First-principles data

Task: estimate the rev-vdW-DF2 result for Mo(CH3NCH2)(N(CH3)2) adsorbed on Mo(110) (remark: this method missed its lab check).
Answer: E_f (vs. Mo(s), CH4(g), NH3(g), H2(g)) 1.69 eV

Q: What does optB88-vdW//rev-vdW-DF2 give for CH2C(CH)CH2 on Ru(0001) (remark: the same calculation in rev-vdW-DF2 missed its lab check)?
A: The formation energy w.r.t. CH4(g) + H2(g) is 3.04 eV.

Q: What does HSE06 give for O_i in low-density a-InGaZnO4 (ρ = 4.75 g/cm³) (at a site where it rests at charge 0 as a peroxide ion, with O bonded to Zn at 1.95 Å, In at 2.15 Å, and O bonded to Zn at 2.12 Å, In at 2.29 Å, In at 2.31 Å, Fermi level at the conduction band minimum, against ½O2) (remark: a learned potential made the glass; not checked against measurements, and a related check on crystals missed; a single hole may be bound too weakly; one site in one model)?
A: The formation energy of the defect in the -1 charge state is 0.06 eV.